Computed values

We ran LAK on r2SCAN geometries on an O atom (bonded to 1 Ga and 2 Zn; to 1 In, 1 Ga and 2 Zn without the defect; 3.49 Å from the defect) at interstitial H (charge -1; as H on metal; nearest metals Zn at 1.7 Å, Ga at 1.7 Å, Ga at 3.1 Å, In at 3.4 Å and In at 3.4 Å) in amorphous InGaZnO4 (a-InGaZnO4) (remark: such values missed their lab check; a learned potential made the glass; usually not the lowest form at this charge; includes a lasting rearrangement of the glass; the sign means little, as η is near 1) and found that its NQCC C_Q for ¹⁷O is -2.64 MHz.